DFT results

Compound, Case, Method, Remark, ¹⁷O quadrupolar coupling constant C_Q [MHz], EFG asymmetry parameter η
amorphous InGaZnO4 with a low mass density of 4.75 g cm⁻³, "O atom (bonded to 1 In, 1 Ga and 1 Zn; 3.24 Å from the defect) at an O vacancy holding one H (charge -1; as H on metal; the missing O was bonded to 2 In and 1 Ga; nearest metals Ga at 1.8 Å, In at 2.2 Å, Zn at 2.7 Å, Ga at 3.0 Å and In at 3.2 Å)", DFT-r2SCAN, "such values missed their lab check; a learned potential made the glass; it may ionize in a larger cell; metals trap two of the electrons, and in HSE06 such forms are almost never as stable as charge +1", 3.42, 0.88